Calculated properties

1. NiCoHfMg in F-43m, no. 216: r2SCAN+SOC MCA constant 0.47 MJ/m³, E_MAE 0.17 meV per magnetic atom